Relaxed structures from a DFT study of the reaction SiH2I2* → SiH2I* + I* on Si-terminated CoSi2(111) precovered with 6.3 I per nm²

They can include metastable forms and reference structures, such as a clean host or a free molecule. Learned potentials proposed many of the starting structures, and made any amorphous part.

A slab (Co36I7Si72), relaxed in rev-vdW-DF2 with the first 54 atoms held:
115
Lattice="11.3475 0 0 -5.6737 9.8272 0 0 0 30" pbc="T T F"
Si 0 2.184 6
Si 3.783 2.184 6
Si 7.565 2.184 6
Si -1.891 5.46 6
Si 1.891 5.46 6
Si 5.674 5.46 6
Si -3.782 8.735 6
Si 0 8.735 6
Si 3.783 8.735 6
Co 1.891 1.092 6.772
Co 5.674 1.092 6.772
Co 9.456 1.092 6.772
Co 0 4.368 6.772
Co 3.783 4.368 6.772
Co 7.565 4.368 6.772
Co -1.891 7.643 6.772
Co 1.891 7.643 6.772
Co 5.674 7.643 6.772
Si 0 0 7.544
Si 3.783 0 7.544
Si 7.565 0 7.544
Si -1.891 3.276 7.544
Si 1.891 3.276 7.544
Si 5.674 3.276 7.544
Si -3.783 6.552 7.544
Si 0 6.552 7.544
Si 3.783 6.552 7.544
Si 1.891 1.092 9.088
Si 5.674 1.092 9.088
Si 9.456 1.092 9.088
Si 0 4.368 9.088
Si 3.783 4.368 9.088
Si 7.565 4.368 9.088
Si -1.891 7.643 9.088
Si 1.891 7.643 9.088
Si 5.674 7.643 9.088
Co 0 0 9.861
Co 3.783 0 9.861
Co 7.565 0 9.861
Co -1.891 3.276 9.861
Co 1.891 3.276 9.861
Co 5.674 3.276 9.861
Co -3.783 6.552 9.861
Co 0 6.552 9.861
Co 3.783 6.552 9.861
Si 0 2.184 10.633
Si 3.783 2.184 10.633
Si 7.565 2.184 10.633
Si -1.891 5.46 10.633
Si 1.891 5.46 10.633
Si 5.674 5.46 10.633
Si -3.782 8.735 10.633
Si 0 8.735 10.633
Si 3.783 8.735 10.633
Si 3.775 0.006 12.171
Si 7.572 0.005 12.17
Si 11.323 0.007 12.172
Si 1.875 3.289 12.173
Si 5.674 3.283 12.177
Si 9.457 3.267 12.165
Si -0.003 6.537 12.17
Si 3.78 6.558 12.178
Si 7.553 6.551 12.176
Co 3.767 2.198 12.943
Co -1.9 5.439 12.943
Co -3.803 8.746 12.937
Co 0.008 8.726 12.914
Co -0.011 2.186 12.988
Co 7.576 2.189 12.958
Co 1.888 5.468 12.99
Co 5.671 5.463 12.981
Co 3.77 8.739 12.996
Si -1.902 7.642 13.64
Si 1.883 1.098 13.703
Si 5.667 1.089 13.654
Si 9.446 1.093 13.742
Si -0.007 4.374 13.719
Si 3.777 4.375 13.726
Si 7.555 4.364 13.721
Si 1.88 7.649 13.731
Si 5.663 7.649 13.726
Si 3.757 2.179 15.207
Si 7.53 2.177 15.221
Si -1.929 5.454 15.202
Si -0.022 8.73 15.168
Si -3.788 8.766 15.203
Si -0.036 2.187 15.255
Si 1.848 5.484 15.263
Si 5.675 5.463 15.258
Si 3.723 8.748 15.27
Co -1.922 7.657 15.943
Co 5.636 1.085 15.96
Co 1.903 1.122 16.066
Co 9.448 1.106 16.148
Co -0.003 4.403 16.092
Co 3.799 4.395 16.081
Co 7.561 4.375 16.108
Co 1.864 7.673 16.13
Co 5.688 7.678 16.084
Si 1.884 3.293 16.527
Si 0.012 0.019 16.554
Si 7.454 0.045 16.624
Si 5.646 3.2 16.594
Si 9.441 3.293 16.56
Si -3.72 6.606 16.57
Si -0.106 6.604 16.58
Si 3.765 6.574 16.557
Si -1.834 9.795 16.599
I 1.531 0.571 18.685
I 8.834 0.779 18.736
I 3.182 3.956 18.674
I -0.636 4.1 18.689
I 6.961 4.053 18.711
I 5.072 7.299 18.694
I 1.08 7.479 18.725
